Relaxed structures from a DFT study of the aqueous cleavage of the Si-Si bond of SiH(SiH3)2-SiH3 (a cluster model of silicon) by water; 1 further explicit water

They can include metastable forms and fragments. Learned potentials proposed many of the starting structures.

The reactants' complex (14 H, 2 O and 4 Si atoms, singlet), relaxed in B3LYP-D4 in a continuum of water:
20
pbc="F F F"
Si 1.602 -0.348 1.098
Si -0.261 0.755 0.193
Si 0.083 1.147 -2.095
Si -0.575 2.799 1.302
O -1.1 -3.059 1.291
O -0.312 -2.916 -1.388
H 1.359 -0.737 2.511
H 1.937 -1.568 0.318
H 2.775 0.567 1.058
H -1.478 -0.086 0.369
H 0.232 -0.135 -2.835
H 1.323 1.946 -2.284
H -1.056 1.9 -2.682
H -1.758 3.52 0.761
H 0.624 3.658 1.115
H -0.779 2.588 2.76
H -0.844 -2.294 -1.909
H -0.838 -2.971 0.347
H -1.521 -2.213 1.504
H 0.588 -2.554 -1.431

The products' complex (14 H, 2 O and 4 Si atoms, singlet), relaxed in B3LYP-D4 in a continuum of water:
20
pbc="F F F"
Si -0.03 1.87 1.208
Si 0.055 -0.361 1.966
Si 1.56 -1.693 0.732
Si 0.829 0.585 -2.63
O -1.464 -1.042 1.988
O -2.817 -0.808 -0.353
H -0.68 1.96 -0.126
H -0.816 2.708 2.155
H 1.34 2.44 1.103
H 0.516 -0.351 3.381
H 1.736 -3.016 1.392
H 2.892 -1.037 0.637
H 1.056 -1.936 -0.646
H 1.543 -0.33 -3.555
H 1.656 0.803 -1.419
H 0.589 1.885 -3.304
H -3.341 0.009 -0.359
H -0.469 -0.018 -2.244
H -2.174 -0.687 -1.07
H -1.984 -0.98 1.145
